{"formula": "CsYW2O8", "sg": "P-3m1", "xc": "r2SCAN", "mean Bader charge on cesium atoms [e]": 0.91, "mean Bader charge on yttrium atoms [e]": 2.35, "mean Bader charge on tungsten atoms [e]": 2.95, "mean Bader charge on oxygen atoms [e]": -1.15}
{"formula": "orthorhombic K2LiSrCl5", "sg": "Cmc21", "xc": "r²SCAN+rVV10", "electron effective mass along the a axis [m0]": 0.48, "electron effective mass along the c axis [m0]": 0.75, "electron effective mass along [010] [m0]": 11}
{"formula": "triclinic Mn4Si5O15", "sg": "P-1", "xc": "r²SCAN+U shifted to the HSE06 gap", "refractive index approximately perpendicular to (001) at a wavelength of 589 nm": 1.80, "RI at 589 nm (vibration direction 26° from b)": 1.81, "RI at 589 nm (vibration direction 30° from a)": 1.84}
{"formula": "cubic Yb3Rh4Ge13", "sg": "Pm-3n", "xc": "r2SCAN", "n(Ge 4s) per atom summed over filled states": 1.4, "Ge 4s-band center vs. EF (occupied states) [eV]": -8.46, "n(Ge 4p) per atom summed over filled states": 2.5, "Ge 4p-band center vs. EF (occupied states) [eV]": -3.46}
{"formula": "Zr4GaC3", "sg": "P63/mmc", "xc": "r2SCAN", "(ρλ)_max (worst transport axis) [×10⁻¹⁶ Ω m²]": 178}
{"formula": "orthorhombic Cs2NbTe3", "sg": "Cmcm", "xc": "r²SCAN+rVV10", "spin splitting between the valence band edges [eV]": 0.50, "fully spin-polarised energy range at the bottom of the conduction band [eV]": 0.09}
{"formula": "triclinic NaLi2PdCl6", "sg": "P1", "xc": "r2SCAN", "μ_Pd [μB]": 0.55}
{"formula": "BiMgCrO5", "sg": "P21/c", "xc": "r²SCAN+U", "elastic constant C46 [GPa]": -5.9}